Calculated properties

ZnMoF6 (R-3); r²SCAN+U (remark: the magnetic order is undecided); largest atomic moment 1.13 μB; magnetisation 0.22 T; lead of parallel spins over the best other order 0.0 meV per magnetic atom
BiPdO₂Br (Cmcm); r²SCANh; calculated band gap 1.84 eV
Sr₂HfTiO₆ (P2₁/c); DFT (r2SCAN); formation energy -3.54 eV per atom
LiSr₂PdH₅ (Pmmm); hybrid DFT (HSE06); calculated band gap 0.00 eV
LiLuAs (P4/nmm); DFT (PBE); density 7.55 g/cm³; cohesive energy 3.85 eV/atom; states at Fermi level 0.75 per eV per atom
FeIr₃ (Pmm2); r²SCAN with spin-orbit coupling in second variation; orbital moment of the most magnetic atom in r2SCAN 0.094 μB
LiPbBO₃ (P3); DFT (PBE); volume 16.1 Å³ per atom
CsCdScTe₃ (Cmcm); hybrid DFT (HSE06); calculated least direct gap 1.85 eV